Relaxed structures from a DFT study of these cases:
- C on O's site with added H near the interface of amorphous HfO2 on amorphous InGa3Zn2O8
- C on O's site near the interface of amorphous HfO2 on amorphous InGa3Zn2O8

They can include metastable forms and reference structures, such as a clean host or a free molecule. Learned potentials proposed many of the starting structures, and made any amorphous part.

A periodic cell (CGa30HHf40In10O159Zn20, charge +3), relaxed in r2SCAN:
261
Lattice="11 0 0 0 11 0 0 0 25.96" pbc="T T T"
O 6.34 8.345 -0.001
Ga 0.872 4.832 0.215
O 0.596 1.28 0.376
Ga 1.832 9.306 0.552
O 4.525 5.713 0.719
O 0.649 7.917 0.749
O 4.306 10.957 0.654
O 10.259 5.795 0.94
O 3.482 8.434 0.919
Zn 4.765 1.866 0.986
In 9.713 2.415 1.085
O 7.676 9.935 1.351
Zn 7.264 0.833 1.737
O 1.832 5.473 1.709
O 7.198 5.854 1.678
Zn 7.096 7.945 1.806
In 9.767 9.818 1.854
O 1.003 10.303 1.912
Ga 1.382 1.26 2.121
O 6.211 2.588 2.143
Zn 5.737 4.551 2.082
Ga 4.51 9.74 2.1
O 3.141 1.986 2.156
Ga 0.499 6.746 2.279
O 9.09 7.769 2.306
O 0.581 3.005 2.368
O 9.318 0.847 2.478
O 8.87 3.685 2.542
Ga 8.894 5.558 2.52
In 3.461 6.738 2.472
Zn 2.638 3.801 2.693
O 5.239 8.037 2.862
O 5.761 0.021 2.994
O 1.685 7.83 3.178
O 4.255 4.862 3.363
O 3.324 10.136 3.455
Zn 7.555 2.815 3.63
O 10.572 5.758 3.56
Zn 4.051 0.98 3.675
Ga 1.484 9.643 3.712
Ga 0.176 4.034 3.88
O 1.157 0.718 4.032
O 10.305 9.62 4.008
O 8.133 6.034 4.254
In 10.074 0.774 4.503
In 9.081 7.903 4.47
Ga 6.743 10.596 4.468
O 1.907 4.239 4.56
Ga 5.485 7.822 4.707
O 7.12 8.835 4.681
O 3.476 6.858 4.849
O 8.009 0.927 4.932
O 10.224 2.923 5.001
O 6.617 3.506 5.108
Ga 3.486 5.004 5.146
O 3.691 1.911 5.255
Ga 7.211 5.149 5.532
O 1.644 9.36 5.591
O 5.875 6.377 5.734
O 5.878 0.169 5.992
In 1.919 1.144 5.978
Ga 2.772 8.031 6.05
Zn 5.081 2.823 6.144
O 4.585 8.638 6.345
O 9.745 7.86 6.442
O 10.806 0.292 6.558
Zn 0.002 9.296 6.64
Ga 7.457 1.044 6.753
Ga 10.46 3.322 6.77
O 4.094 4.461 6.825
Ga 4.75 10.317 7.125
O 1.1 2.616 7.235
O 10.494 5.088 7.206
O 7.919 5.158 7.262
Zn 5.622 7.168 7.431
O 3.058 10.996 7.427
O 6.316 2.253 7.575
O 9.105 2.254 7.562
Ga 9.103 6.575 7.588
O 2.047 7.435 7.643
O 8.3 10.699 7.796
Zn 0.947 5.876 7.991
Ga 9.915 0.564 8.215
O 7.38 7.583 8.243
In 7.726 3.549 8.621
Ga 4.235 4.588 8.719
O 0.392 9.799 8.657
O 5.773 10.323 8.653
Zn 1.8 2.437 8.927
O 4.529 6.579 8.947
Ga 7.45 9.35 8.86
Ga 2.202 10.271 8.893
O 10.234 6.869 9.146
Zn 5.499 1.418 9.162
O 3.771 2.798 9.171
O 2.301 5.388 9.389
Ga 2.814 7.345 9.38
O 6.034 4.551 9.539
O 3.467 9.11 9.566
O 2 0.693 10.009
Ga 10.723 8.641 9.98
O 9.857 0.952 10.057
O 7.146 2.051 10.1
O 8.952 9.271 10.12
In 6.364 6.552 10.185
O 8.918 4.12 10.402
O 6.426 8.737 10.534
O 0.918 2.974 10.597
Ga 9.616 5.828 10.594
O 1.35 7.801 10.597
Ga 4.869 9.8 10.676
O 4.912 0.629 10.831
Ga 8.246 0.895 11.011
Ga 1.661 4.593 10.965
Zn 0.467 0.467 11.123
O 8.218 6.812 11.149
In 3.388 1.951 11.163
Zn 7.053 3.525 11.42
O 3.368 4.063 11.583
O 0.078 5.326 11.629
Ga 7.994 8.733 11.685
O 0.098 9.624 11.852
In 10.166 3.091 11.993
O 5.345 6.45 12.023
O 7.745 10.617 12.23
O 4.452 9.245 12.396
O 8.236 2.082 12.512
Ga 3.933 5.482 12.515
Ga 1.183 8.127 12.48
O 10.954 1.292 12.847
O 2.859 1.02 12.907
H 7.572 5.634 12.938
O 2.315 6.463 12.861
C 6.96 4.721 12.989
Zn 5.746 8.025 13.203
O 1.235 3.644 13.363
O 10.693 7.384 13.355
O 7.664 8.161 13.395
Zn 10.238 10.414 13.413
Zn 3.46 10.274 13.58
O 9.664 4.253 13.742
Hf 0.323 5.487 13.794
Hf 7.393 0.855 14.063
Hf 1.54 1.867 14.118
O 6.552 4.434 14.133
O 2.087 8.698 14.122
O 4.138 5.284 14.344
Zn 9.051 7.503 14.571
O 5.624 1.877 14.798
Hf 3.148 7.052 14.822
O 8.838 10.679 14.761
O 4.956 7.9 14.99
O 0.368 10.779 15.041
O 6.132 10.488 15.229
O 8.491 2.132 15.293
Hf 4.894 3.688 15.278
O 1.643 5.712 15.364
O 3.028 10.875 15.399
O 3.055 2.809 15.451
O 10.094 5.958 15.512
Hf 9.238 4.022 15.741
O 0.471 2.138 15.857
Hf 9.889 0.849 16.117
O 8.014 7.881 16.201
Hf 1.483 9.546 16.157
Hf 4.719 0.557 16.295
Hf 6.216 8.791 16.391
O 7.783 4.765 16.713
O 2.595 7.752 16.656
O 10.909 8.165 16.734
O 10.838 4.16 17.044
Hf 0.6 6.258 17.022
O 5.201 4.075 17.144
Hf 1.856 3.023 17.181
O 4.724 9.819 17.47
O 5.412 7.29 17.631
O 10 10.461 17.573
O 6.006 1.237 17.706
Hf 9.076 8.563 17.838
O 3.454 1.841 17.874
O 9.491 1.996 17.889
O 2.076 10.214 17.884
O 2.091 4.849 18.013
Hf 6.687 5.774 18.009
O 7.356 9.683 18.009
Hf 3.598 8.181 18.471
O 0.973 1.944 18.673
O 8.175 6.893 18.752
Hf 5.255 2.843 18.882
O 10.786 5.794 18.9
Hf 10.322 3.659 19.008
O 1.641 7.637 19.069
Hf 10.108 0.569 19.277
Hf 6.552 0.09 19.39
Hf 2.694 0.528 19.378
O 6.011 4.755 19.522
O 10.081 8.406 19.6
O 3.802 6.487 19.66
O 8.728 4.489 19.838
O 6.963 2.16 19.865
Hf 1.796 5.733 19.939
O 4.678 0.976 20.002
O 3.435 9.534 20.032
O 0.769 10.817 20.172
O 8.464 10.869 20.196
O 0.759 3.98 20.433
Hf 9.447 6.431 20.421
O 4.124 3.441 20.46
O 9.881 2.18 20.557
Hf 0.837 8.808 20.621
O 6.229 9.794 20.989
O 2.386 1.597 21.166
Hf 4.697 5.314 21.233
Hf 7.733 3.344 21.346
O 0.371 6.789 21.31
O 8.168 7.653 21.407
Hf 0.602 2.296 21.633
O 2.655 5.62 21.761
Hf 4.407 9.064 21.882
Hf 8.168 9.615 21.89
O 6.597 4.888 22
O 5.329 7.189 21.992
O 10.323 9.493 21.993
Hf 4.239 2.035 22.069
O 2.314 8.449 22.089
O 9.073 5.36 22.23
O 6.261 2.179 22.487
O 4.247 10.971 22.525
O 4.231 3.99 22.929
Hf 7.226 6.636 22.928
O 8.717 2.764 23.02
Hf 1.655 6.774 23.114
O 0.524 3.481 23.187
O 0.461 0.931 23.257
O 7.256 8.671 23.526
O 8.72 10.738 23.547
Hf 10.719 10.155 23.839
Hf 9.642 4.383 23.935
O 3.189 1.706 24.04
O 0.336 8.193 23.976
O 4.298 8.908 24.01
Hf 7.115 2.164 24.418
O 3.133 6.36 24.408
O 0.333 5.774 24.508
O 5.832 5.957 24.466
O 8.605 6.371 24.559
Hf 3.934 10.845 24.569
O 6.073 0.28 24.657
Hf 1.288 2.177 24.714
Hf 4.151 4.471 24.844
O 1.913 10.26 24.95
O 8.055 3.855 25.151
Hf 7.508 9.96 25.191
O 5.428 2.978 25.401
Hf 10.206 7.332 25.416
Hf 4.666 7.447 25.375
O 10.691 3.47 25.541
O 2.348 3.808 25.519
O 9.626 9.368 25.561
Zn 7.229 5.454 25.791
O 8.196 1.197 25.89

A periodic cell (CGa30HHf40In10O159Zn20, net moment 1 μB), relaxed in r2SCAN:
261
Lattice="11 0 0 0 11 0 0 0 25.96" pbc="T T T"
O 6.291 8.388 0
Ga 0.849 4.854 0.194
O 0.622 1.333 0.36
Ga 1.81 9.345 0.539
O 4.508 5.735 0.713
O 4.272 10.979 0.652
O 0.556 8.019 0.799
O 10.256 5.825 0.95
O 3.447 8.449 0.912
Zn 4.76 1.882 0.976
In 9.729 2.431 1.084
O 7.676 9.967 1.321
Zn 7.273 0.854 1.72
O 1.821 5.499 1.683
O 7.164 5.852 1.693
Zn 7.065 7.961 1.789
In 9.769 9.813 1.826
O 1.02 10.351 1.912
Ga 1.389 1.28 2.118
O 6.211 2.596 2.13
Zn 5.714 4.554 2.086
Ga 4.491 9.755 2.091
O 3.144 2.015 2.16
Ga 0.494 6.763 2.273
O 9.027 7.779 2.307
O 0.575 3.025 2.373
O 9.332 0.853 2.462
O 8.871 3.704 2.538
Ga 8.875 5.585 2.513
In 3.46 6.75 2.466
Zn 2.615 3.826 2.688
O 5.224 8.051 2.868
O 5.752 0.03 2.98
O 1.692 7.839 3.171
O 4.237 4.87 3.363
O 3.32 10.152 3.461
Zn 7.553 2.823 3.628
O 10.563 5.784 3.56
Zn 4.048 0.996 3.682
Ga 1.482 9.652 3.718
Ga 0.149 4.052 3.889
O 1.16 0.733 4.042
O 10.315 9.615 3.975
O 8.123 6.036 4.257
In 10.073 0.77 4.503
In 9.067 7.912 4.472
Ga 6.727 10.596 4.458
O 1.886 4.26 4.552
Ga 5.469 7.817 4.726
O 7.105 8.835 4.68
O 7.997 0.93 4.915
O 3.474 6.86 4.861
O 10.211 2.929 5.008
O 6.591 3.517 5.092
Ga 3.469 5.004 5.156
O 3.687 1.936 5.258
Ga 7.211 5.147 5.543
O 1.637 9.337 5.599
O 5.877 6.376 5.762
O 5.868 0.153 5.993
In 1.921 1.151 5.998
Ga 2.765 8.014 6.087
Zn 5.074 2.839 6.172
O 9.738 7.867 6.44
O 4.581 8.621 6.372
O 10.802 0.284 6.559
Ga 7.45 1.035 6.747
Zn 0.005 9.29 6.668
Ga 10.455 3.325 6.783
O 4.059 4.468 6.846
Ga 4.76 10.3 7.149
O 7.961 5.125 7.247
O 10.534 5.103 7.171
O 1.096 2.616 7.26
O 3.066 10.988 7.438
Zn 5.607 7.139 7.477
O 6.312 2.234 7.578
O 9.097 2.248 7.56
Ga 9.135 6.552 7.581
O 2.06 7.399 7.68
O 8.298 10.679 7.775
Zn 0.971 5.82 8.063
Ga 9.897 0.566 8.216
O 7.395 7.551 8.248
In 7.719 3.538 8.65
O 0.401 9.781 8.673
O 5.789 10.289 8.677
Ga 4.198 4.564 8.755
Ga 7.466 9.32 8.855
Ga 2.207 10.265 8.906
Zn 1.806 2.433 8.961
O 4.534 6.592 9.03
O 10.263 6.862 9.146
Zn 5.466 1.405 9.178
O 3.783 2.741 9.192
O 6.011 4.559 9.45
O 2.321 5.334 9.448
Ga 2.816 7.324 9.429
O 3.462 9.101 9.582
O 1.999 0.676 10.037
Ga 10.738 8.626 10.004
O 9.802 0.944 10.06
O 7.094 2.064 10.118
O 8.956 9.258 10.12
In 6.416 6.482 10.205
O 8.958 4.126 10.352
O 0.884 2.955 10.604
Ga 9.647 5.82 10.6
O 1.363 7.773 10.638
O 6.422 8.656 10.564
Ga 4.875 9.733 10.698
O 4.933 0.558 10.871
Ga 8.193 0.91 11.032
Zn 0.426 0.478 11.104
Ga 1.683 4.526 11.067
In 3.402 1.859 11.233
O 8.249 6.801 11.167
Zn 6.877 3.484 11.508
O 3.433 3.982 11.571
O 0.099 5.334 11.648
Ga 8.014 8.726 11.687
O 0.117 9.608 11.868
In 10.08 3.11 11.967
O 5.537 6.088 12.204
O 7.722 10.612 12.24
O 4.449 9.09 12.394
O 8.146 2.126 12.514
Ga 1.202 8.095 12.514
Ga 3.945 5.25 12.719
O 10.895 1.32 12.799
C 6.329 4.856 12.785
O 2.436 6.413 12.898
O 2.822 0.875 12.964
H 7.298 5.296 13.044
O 1.362 3.699 13.28
Zn 5.804 7.996 13.261
O 10.716 7.344 13.377
O 7.693 8.153 13.392
Zn 10.344 10.428 13.443
Zn 3.52 10.153 13.654
O 9.735 4.203 13.771
Hf 0.33 5.458 13.825
Hf 7.405 0.826 14.089
Hf 1.504 1.902 14.073
O 2.081 8.663 14.146
O 5.708 2.126 14.612
O 4.184 5.238 14.558
Zn 8.985 7.376 14.584
O 8.934 10.702 14.743
Hf 3.198 7.048 14.875
Hf 5.768 4.106 14.999
O 4.979 7.974 15.007
O 0.572 10.911 15.025
O 8.435 2.158 15.332
O 6.094 10.667 15.251
O 1.658 5.709 15.376
O 2.961 2.417 15.477
O 7.386 5.088 15.583
O 10.089 5.947 15.568
O 3.332 10.579 15.555
O 0.301 2.325 15.691
Hf 9.174 4.077 15.816
Hf 9.94 0.897 16.097
Hf 4.575 1.065 16.068
O 7.956 7.923 16.174
Hf 1.505 9.554 16.208
Hf 6.196 8.928 16.481
O 2.668 7.765 16.686
O 10.974 8.127 16.678
O 5.426 4.027 17.005
Hf 1.812 3.053 17.123
O 10.957 4.172 17.08
Hf 0.666 6.232 17.078
O 10.26 10.417 17.462
O 5.91 1.249 17.578
O 5.487 7.233 17.554
O 8.455 4.303 17.709
Hf 9.156 8.544 17.744
Hf 6.863 5.669 17.788
O 9.495 1.849 17.875
O 3.49 1.964 17.878
O 7.562 9.818 17.868
O 2.188 10.17 17.911
O 2.181 4.884 18.005
O 5.003 9.73 18.011
O 1.033 1.836 18.51
Hf 3.689 8.14 18.493
O 8.256 6.899 18.672
Hf 5.277 2.905 18.77
Hf 10.053 3.673 18.914
O 10.749 5.815 18.912
O 1.653 7.58 19.027
Hf 6.403 0.002 19.229
Hf 10.065 0.433 19.245
Hf 2.671 0.581 19.318
O 6.086 4.821 19.406
O 10.135 8.516 19.546
O 3.835 6.497 19.681
O 6.914 2.138 19.763
Hf 1.77 5.671 19.925
O 4.624 0.98 19.98
O 3.249 9.474 20.121
O 8.36 10.851 20.134
O 0.777 10.849 20.174
O 0.721 3.938 20.316
O 8.848 4.559 20.258
O 9.864 2.106 20.441
O 4.204 3.482 20.422
Hf 9.461 6.538 20.449
Hf 0.967 8.829 20.55
O 6.143 9.802 20.944
O 2.355 1.673 21.124
Hf 4.735 5.357 21.186
Hf 7.599 3.288 21.277
O 0.399 6.831 21.274
O 8.054 7.726 21.31
Hf 0.541 2.327 21.54
O 2.65 5.619 21.744
Hf 8.105 9.666 21.819
Hf 4.371 9.083 21.88
O 10.279 9.516 21.938
Hf 4.204 2.049 22.001
O 6.633 4.928 21.974
O 5.299 7.216 22.009
O 2.28 8.466 22.172
O 4.21 0 22.518
O 6.223 2.158 22.483
O 9.134 5.746 22.454
O 8.697 2.845 22.919
O 4.236 4 22.897
Hf 7.239 6.703 22.942
O 0.46 3.512 23.125
Hf 1.619 6.781 23.087
O 0.427 0.958 23.222
O 7.213 8.725 23.496
O 8.672 10.787 23.503
Hf 10.667 10.173 23.762
Hf 9.634 4.415 23.878
O 3.155 1.74 24.019
O 0.295 8.211 23.959
O 4.283 8.947 24.017
Hf 7.099 2.202 24.395
O 5.79 5.977 24.448
O 3.098 6.379 24.398
O 0.302 5.803 24.516
Hf 3.907 10.883 24.557
O 6.056 0.32 24.672
Hf 1.255 2.206 24.661
O 8.477 6.549 24.722
Hf 4.134 4.493 24.796
O 1.905 10.285 24.935
O 8.014 3.926 25.056
Hf 7.488 9.979 25.161
O 5.414 3.003 25.387
Hf 10.175 7.366 25.406
Hf 4.632 7.466 25.356
O 10.655 3.503 25.518
O 2.317 3.842 25.469
O 9.597 9.421 25.518
Zn 7.178 5.482 25.799
O 8.197 1.271 25.87

A periodic cell (CGa30HHf40In10O159Zn20, net moment 1 μB), relaxed in r2SCAN:
261
Lattice="11 0 0 0 11 0 0 0 25.96" pbc="T T T"
O 6.253 8.411 0.015
Ga 0.853 4.84 0.184
O 0.626 1.331 0.381
Ga 1.8 9.36 0.551
O 4.5 5.737 0.736
O 4.275 10.985 0.663
O 0.486 8.088 0.838
O 10.263 5.83 0.939
O 3.43 8.454 0.915
Zn 4.773 1.883 0.984
In 9.74 2.435 1.09
O 7.699 9.966 1.308
Zn 7.286 0.852 1.702
O 1.82 5.516 1.664
O 7.169 5.855 1.694
Zn 7.072 7.97 1.775
In 9.792 9.806 1.81
O 1.053 10.374 1.94
Ga 1.409 1.295 2.128
O 6.224 2.614 2.132
Zn 5.708 4.567 2.077
Ga 4.5 9.767 2.09
O 3.161 2.029 2.173
Ga 0.501 6.779 2.262
O 9.017 7.78 2.319
O 0.591 3.04 2.372
O 9.344 0.854 2.461
O 8.899 3.723 2.548
Ga 8.885 5.61 2.514
In 3.461 6.764 2.467
Zn 2.623 3.843 2.685
O 5.228 8.072 2.857
O 5.772 0.053 2.973
O 1.707 7.852 3.153
O 4.235 4.894 3.366
O 3.35 10.161 3.481
Zn 7.558 2.855 3.617
O 10.58 5.804 3.552
Zn 4.056 1.007 3.698
Ga 1.51 9.66 3.728
Ga 0.157 4.074 3.875
O 10.317 9.635 3.967
O 1.182 0.764 4.059
O 8.155 6.057 4.26
In 10.094 0.794 4.491
In 9.065 7.945 4.474
Ga 6.75 10.644 4.455
O 1.891 4.27 4.552
Ga 5.455 7.873 4.712
O 7.106 8.88 4.681
O 8.027 0.969 4.918
O 3.469 6.891 4.869
O 10.243 2.967 5.024
O 6.598 3.555 5.079
Ga 3.461 5.041 5.151
O 3.689 1.97 5.261
Ga 7.214 5.186 5.529
O 1.638 9.323 5.588
O 5.89 6.425 5.721
O 5.88 0.233 5.966
In 1.912 1.241 6.015
Ga 2.765 8.018 6.124
Zn 5.075 2.89 6.161
O 4.581 8.682 6.335
O 9.758 7.894 6.43
O 10.831 0.32 6.526
Zn 0.026 9.312 6.663
Ga 7.479 1.093 6.754
Ga 10.455 3.401 6.794
O 4.069 4.515 6.819
Ga 4.747 10.371 7.099
O 7.979 5.177 7.224
O 1.053 2.635 7.325
O 10.559 5.147 7.287
O 3.045 0.02 7.393
Zn 5.673 7.22 7.423
O 9.107 2.292 7.542
O 6.331 2.31 7.555
Ga 9.129 6.617 7.599
O 2.036 7.438 7.708
O 8.339 10.743 7.772
Ga 9.966 0.614 8.191
O 7.431 7.639 8.197
Zn 0.931 5.89 8.29
In 7.725 3.6 8.634
O 0.39 9.845 8.642
O 5.796 10.387 8.595
Ga 4.221 4.672 8.735
Ga 7.449 9.4 8.829
O 4.54 6.661 8.882
Ga 2.201 10.352 8.898
Zn 1.759 2.689 9.034
Zn 5.513 1.51 9.149
O 3.769 2.886 9.134
O 10.205 6.924 9.194
Ga 2.85 7.399 9.449
O 6.028 4.63 9.453
O 2.361 5.485 9.616
O 3.464 9.186 9.564
O 1.979 0.791 9.978
O 9.977 0.994 10.026
O 7.249 1.993 10.046
Ga 10.708 8.717 9.998
O 8.928 9.363 10.13
In 6.304 6.589 10.217
O 8.944 4.126 10.35
O 6.408 8.793 10.46
Ga 9.559 5.849 10.636
O 1.327 7.878 10.587
O 4.871 0.713 10.747
Ga 4.875 9.888 10.658
O 1.174 3.163 10.796
Ga 8.366 0.838 10.966
Zn 0.541 0.489 11.177
In 3.371 2.042 11.159
O 8.155 6.848 11.152
Ga 1.872 4.852 11.443
Zn 7.264 3.351 11.477
O 3.571 4.055 11.722
O 10.962 5.335 11.695
Ga 7.924 8.785 11.669
O 0.075 9.648 11.837
O 5.018 6.688 11.871
In 10.311 3.136 12.024
O 7.642 10.663 12.189
O 4.495 9.398 12.376
O 8.488 2.003 12.46
Ga 1.123 8.088 12.478
Ga 4.798 5.043 12.588
O 2.069 6.38 12.805
O 2.962 1.056 12.946
O 0.141 1.326 12.9
C 6.54 4.331 12.917
Zn 5.654 8.072 13.173
H 7.308 4.981 13.333
O 1.324 3.826 13.362
O 10.568 7.467 13.406
O 7.559 8.219 13.357
Zn 10.377 10.442 13.453
Zn 3.446 10.265 13.623
O 9.704 4.19 13.816
Hf 0.193 5.568 13.863
O 2.104 8.676 14.034
Hf 7.445 0.838 14.05
Hf 1.739 2.084 14.097
O 4.175 5.265 14.386
Zn 8.94 7.58 14.531
O 5.782 2.065 14.725
Hf 3.136 6.976 14.683
O 8.889 10.685 14.715
O 4.899 7.96 14.96
O 0.389 10.606 15.098
Hf 5.426 3.975 15.231
O 8.553 2.14 15.31
O 1.6 5.753 15.344
O 6.109 10.623 15.253
O 3.266 2.659 15.499
O 3.195 10.698 15.502
O 9.986 5.967 15.61
O 7.125 4.987 15.698
O 0.665 1.996 15.809
Hf 8.998 4.133 15.786
Hf 9.985 0.835 16.087
Hf 4.65 0.929 16.126
O 7.954 7.915 16.144
Hf 1.551 9.442 16.174
Hf 6.149 8.851 16.41
O 2.721 7.7 16.599
O 10.972 8.087 16.748
O 10.921 4.057 16.968
Hf 0.61 6.168 17.062
Hf 1.877 2.979 17.186
O 5.258 4.007 17.191
O 10.029 10.38 17.511
O 5.974 1.223 17.625
O 5.482 7.197 17.58
O 8.419 4.264 17.74
Hf 9.108 8.486 17.76
O 4.874 9.755 17.823
O 3.489 1.805 17.875
O 9.561 1.827 17.867
Hf 6.809 5.6 17.869
O 7.432 9.656 17.933
O 2.086 10.109 17.916
O 2.133 4.835 17.996
Hf 3.676 8.077 18.435
O 1.062 1.837 18.637
O 8.212 6.831 18.697
Hf 5.253 2.798 18.872
Hf 10.067 3.635 18.879
O 10.729 5.741 18.893
O 1.66 7.519 19.006
Hf 6.413 10.934 19.228
Hf 10.06 0.419 19.256
Hf 2.663 0.486 19.333
O 6.116 4.702 19.516
O 10.121 8.417 19.556
O 3.84 6.418 19.657
O 6.92 2.064 19.819
Hf 1.778 5.628 19.922
O 4.624 0.93 19.994
O 3.277 9.42 20.083
O 8.356 10.794 20.117
O 0.756 10.784 20.191
O 0.724 3.916 20.34
O 8.873 4.514 20.278
O 9.849 2.082 20.449
O 4.136 3.435 20.453
Hf 9.451 6.49 20.457
Hf 0.946 8.766 20.515
O 6.127 9.738 20.919
O 2.36 1.574 21.157
Hf 4.727 5.318 21.208
Hf 7.591 3.279 21.274
O 0.397 6.78 21.269
O 8.042 7.68 21.326
Hf 0.556 2.283 21.509
O 2.652 5.6 21.75
Hf 8.089 9.625 21.811
Hf 4.362 9.045 21.87
O 10.249 9.458 21.936
Hf 4.19 2.009 22.033
O 6.625 4.907 22.029
O 5.274 7.179 22.014
O 2.271 8.441 22.14
O 6.207 2.148 22.505
O 9.127 5.729 22.5
O 4.234 10.96 22.531
O 8.69 2.801 22.914
O 4.223 3.976 22.918
Hf 7.223 6.685 22.964
O 0.479 3.461 23.116
Hf 1.621 6.765 23.081
O 0.414 0.93 23.227
O 7.142 8.731 23.474
O 8.655 10.759 23.485
Hf 10.65 10.149 23.74
Hf 9.669 4.346 23.839
O 3.167 1.709 24.024
O 0.326 8.204 23.971
O 4.249 8.915 24.019
Hf 7.097 2.211 24.398
O 3.082 6.357 24.415
O 0.293 5.784 24.505
O 5.774 5.971 24.473
Hf 3.919 10.852 24.565
O 6.065 0.32 24.696
Hf 1.262 2.163 24.662
Hf 4.128 4.484 24.806
O 8.423 6.675 24.758
O 8.025 3.957 25.019
O 1.911 10.3 24.952
Hf 7.485 9.956 25.143
O 5.42 3.009 25.405
Hf 10.177 7.354 25.392
Hf 4.615 7.456 25.366
O 10.664 3.486 25.513
O 2.317 3.813 25.475
O 9.595 9.425 25.496
Zn 7.202 5.494 25.797
O 8.207 1.305 25.879
